Simulation summary

At the r2SCAN level, neutral Mg on the Rh site (Mg_Rh) in hexagonal Al3RhMg2 (P6_3/mmc, #194) (36-atom cell) shows a near-Fermi-level density of states (DOS, window half-width ≈ 0.4 eV) of 0.331 states/eV per atom. At the r2SCAN level, a neutral Co vacancy (next to 2 Co, 6 Ru, 2 Ti and 2 W) in TiWRu3Co3 (P-4m2) (32-atom cell) shows an average outward relaxation of the first-neighbor shell around the defect of 0.003 Å and a maximum atomic displacement in the host lattice of 0.050 Å. At the HSE06 level, a (010)-oriented orthorhombic ordered Cd0.75Zn0.25Te surface (Pmc2_1, #26) (15.6 Å film) shows a calculated band gap of 1.97 eV. At the r²SCAN+D3(BJ) level, a Bi-for-Nb substitution (Bi_Nb) in orthorhombic VNbO5 (Pnma, #62) (1 in 4) (remark: doubtful: it includes the strain energy of another functional's geometry) shows a substitution energy E_sub of 7.64 eV. According to LDA, Ca2CuN2 (I4/mmm) has a near-Fermi-level density of states (DOS, window half-width ≈ 0.4 eV) of 0.603 states/eV per atom. At the AM05 level, rhombohedral Ti2Nb4TaC7 (R-3m, #166) (remark: doubtful: it includes the strain energy of another functional's geometry) shows a formation energy from the elements of -0.70 eV per atom. At the BEEF-vdW level, an Al-for-Ge substitution (Al_Ge) in orthorhombic CoTiGe (Pnma, #62) (1 in 8) shows a substitution energy E_sub of 0.59 eV. At the PBEsol level, a Pb-for-Ga substitution (Pb_Ga) in cubic GaIn2NaF6 (Fm-3m, #225) (1 in 4) shows a net spin magnetic moment per cell of 1 μB and a highest spin magnetic moment among all atomic sites of 0.091 μB. According to PET-OMat-S (machine-learned potential), a neutral Cu vacancy (V_Cu) (next to 2 Cu, 4 Pt and 6 Zn) in orthorhombic Zn3Cu3Pt2 (Pmmm, #47) (32-atom cell, from the pure elements) has a defect formation enthalpy ΔH_f of 0.82 eV. At the MS-B86bl level, a (100)-oriented tetragonal NiRhCaSi2 surface (I-4m2, #119) (7.9 Å film) shows a WF of 3.92 eV. According to PBEsol+DMFT, Mn7CdO12 (Im-3) has a largest long-lived d-shell local moment in the paramagnetic state of 3.948 μB and a largest equal-time local magnetic moment of any d shell of 4.029 μB. According to PBEsol, the (010) surface of Ag2Se (Pnma) (9.6 Å film) has an electron affinity (EA) of 4.62 eV.